First-principles data

Formula  Space group  Functional  Atomic volume [Å³ per atom]
CsTl4F5  I-4, #82  HSE06  29.3
CsCd3AuTe4  C222, #21  r2SCAN+rVV10  35.3